DFT results

CaLaS2 (space group R-3m) was studied in DFT-PBEsol, where its frequency of the lowest Γ-point optical mode (negative values denote imaginary frequencies) equals 144.7 cm⁻¹, its ρph(300 K) in the ab plane equals 26.11 μΩ cm, its phonon-limited resistivity along the c axis at room temperature equals 31.04 μΩ cm, its electron-phonon mass enhancement parameter λ equals 0.343 and its electronic mean free path ℓ at room temperature equals 6.936 nm.

Ca4N2HCl (space group No. 166) was studied in optB88-vdW, where its formation energy equals -1.5 eV atom⁻¹.

Within DFT-r2SCAN, MgZn2SeTeS (space group Cm) (remark: without LO-TO splitting) is found to have an ω_max(Γ) of 354 cm⁻¹.

Ta4Nb2Mo (space group Cmmm) was studied in TM, where its density of states within about 0.4 eV of the Fermi energy equals 0.947 states/eV per atom and its Ta4Nb3–Ta4Mo3 mixing energy (P6/mmm endmembers as reference) equals -6.089 meV atom⁻¹.